Computed values

At the PBE+D3(BJ) level, a sheet of VSSe (two layers, parallel, Se over Se) (remark: doubtful) shows a bilayer binding energy of 0.642 J/m^2.

At the LDA level, ZrTiCl2F2 in P-6m2 (superlattice period 1 + 1) shows a volume per atom of 19.9 Å³ per atom.